## reaction Ru(PhEt)(chd)* + O* → Ru(cyclo[C(CHCH3)CHCHCHCHCH])(chd)* + OH* on Ru(0001) precovered with 5.0 O per nm², 1.59 nm² cell, PhEt: ethylbenzene, chd: 1,3-cyclohexadiene
harmonic transition-state theory on r2SCAN+rVV10//rev-vdW-DF2 results
remark: the same calculation in rev-vdW-DF2 missed its lab check on clean surfaces' barriers; may be too fast, as any rise to the separated fragments isn't counted
log10 of the forward rate constant in s⁻¹ (200 °C, per site at unit coverages): -2.0
log10 of the forward rate constant in s⁻¹ (300 °C, per site at unit coverages): 0.8
log10 of the forward rate constant in s⁻¹ (400 °C, per site at unit coverages): 2.7

## Mo(OH)_ads → Mo_ads + OH_ads on molybdenum (111)
harmonic transition-state theory on r2SCAN+rVV10//rev-vdW-DF2 results
remark: the same calculation in rev-vdW-DF2 missed its lab check on barriers
log10 of the forward rate constant in s⁻¹ (200 °C): 5.2
log10 of the forward rate constant in s⁻¹ (300 °C): 6.6
log10 of the forward rate constant in s⁻¹ (400 °C): 7.6
log10 of the backward rate constant in s⁻¹ (300 °C, per site at unit coverages): 9.6

## reaction Rh(acac)(CO)2* + O* → Rh(CO)2* + CH3C(O)2CHC(CH3)O* on Rh(211), acac: acetylacetonate
harmonic transition-state theory on RPBE//rev-vdW-DF2 results
log10 of the forward rate constant in s⁻¹ (200 °C, per site at unit coverages): -11.3
log10 of the forward rate constant in s⁻¹ (300 °C, per site at unit coverages): -7.3
log10 of the forward rate constant in s⁻¹ (400 °C, per site at unit coverages): -4.5
log10 of the backward rate constant in s⁻¹ (300 °C, per site at unit coverages): 5.3